{"formula": "AlH2I adsorbed on the Al-terminated RuAl(100) surface", "xc": "detailed balance with unit sticking on r2SCAN+rVV10//rev-vdW-DF2", "remark": "the same calculation in rev-vdW-DF2 missed its lab check on binding energies", "log10 of the desorption rate constant in s⁻¹ (200 °C)": -11.9, "log10 of the desorption rate constant in s⁻¹ (300 °C)": -6.7, "log10 of the desorption rate constant in s⁻¹ (400 °C)": -3.1}
{"formula": "gaseous MoClBr2", "case": "name: dibromochloromolybdenum", "xc": "r2SCAN-D4//ωB97X-D3(BJ)", "remark": "not checked against measurements", "vertical ionization energy [eV]": 8.64, "adiabatic ionization energy [eV]": 8.54, "vertical electron affinity [eV]": 1.83, "adiabatic electron affinity [eV]": 2.45, "anion vertical detachment energy [eV]": 2.97}